DFT results

La-Ni-In compound La5Ni6In11 (Cmmm), r²SCAN meta-GGA geometry, axes labelled b, a, c from longest to shortest by HSE06 => vF (Fermi-surface average) 4.37 ×10⁵ m/s
In-Ga-Zn oxide (amorphous, 1:1:2 metal atomic ratio), Ga atom (neighbours O at 1.83, 1.84 and 1.85 Å; H at 1.62 Å; nearest metal Ga at 3.08 Å; 1.62 Å from the defect) at an O vacancy holding one H (charge -1; as H on metal; the missing O was bonded to 2 Ga and 1 Zn; nearest metals In at 1.8 Å, Zn at 2.1 Å, Ga at 2.7 Å, In at 3.0 Å and Ga at 3.1 Å) by r2SCAN ΔSCF (remark: not checked against measurements; a learned potential made the glass; it may ionize in a larger cell; metals trap two of the electrons, and in HSE06 such forms are almost never as stable as charge +1; without the cell's charged background, about 0.2 eV higher per unit of positive charge) => gallium 2p core-level binding energy minus its mean value in the film without defects -0.18 eV